DFT results

Crystal & Symmetry & Functional & Result \\
\hline
CuFeO3 & Cmmm & r²SCAN+U & mass density 5.33 g/cc; energy relative to the most stable decomposition products 63 meV/atom; density of states at the Fermi energy 0.20 per eV per atom \\
TaAl2 & I41/amd, #141 & r²SCAN & mass density 8.16 g/cc; energy relative to the most stable decomposition products 87 meV/atom; E_coh per atom 5.32 eV/atom; density of states at the Fermi energy 0.307 per eV per atom \\